DFT results

According to hybrid DFT (HSE06), a neutral Ta vacancy in Ta2W2MoRu5 (P2/m) (30-atom cell, from the pure elements) (remark: doubtful: it includes the strain energy of another functional's geometry) has a ΔE$_f$ of 2.36 eV.

At the DFT (r2SCAN) level, a neutral native W interstitial (W$_\text{i}$) in ordered W$_{0.25}$Mo$_{0.75}$S$_{0.5}$Te$_{1.5}$ (Imm2) (vs. pure elements, 24 atoms/cell) (remark: doubtful: it includes the strain energy of another functional's geometry) shows a ΔE$_f$ of 4.20 eV.

At the MACE-MPA-0+D3(BJ) (machine-learned potential) level, a neutral vacancy on the Al sublattice (VAl) (site 5 of 6) in Al$_6$BP$_7$ (R3m) (vs. pure elements, 56 atoms/cell) shows a ΔE$_f$ of 3.28 eV.

At the DFT (r2SCAN) level, a neutral Ni-on-C antisite defect (NiC) in Ni$_3$AuC (nickel gold carbide) (Pm-3m) (vs. pure elements, 35 atoms/cell) shows a ΔE$_f$ of 2.24 eV.

At the DFT (PBEsol) level, neutral Sb on the Lu site in LuSb₂O₄Cl (#123) (32 atoms per supercell, pure elements as reference) shows a ΔE$_f$ of 7.00 eV.

According to DFT (r2SCAN), a neutral As-on-In antisite defect (AsIn) (site 5 of 6) in In$_6$GaP$_4$As$_3$ (Cm) (vs. pure elements, 42 atoms/cell) has a ΔE$_f$ of 2.12 eV.

According to DFT (r2SCAN), a neutral vacancy on the N sublattice (VN) (next to 1 Ga, 4 In and 1 Sc) in Sc$_2$In$_3$GaN$_6$ (scandium indium gallium nitride) (C2/m) (vs. pure elements, 36 atoms/cell) has a ΔE$_f$ of 2.18 eV.

At the DFT (r2SCAN) level, a neutral O interstitial (O$_\text{i}$) in Cu$_2$MnGeSe$_4$ (I-42m) (vs. pure elements, 32 atoms/cell) shows a ΔE$_f$ of -0.13 eV.